DFT results

Bi2S2Te (I4/mmm) was studied in DFT (PBEsol), where its theoretical band gap equals 0.0 eV.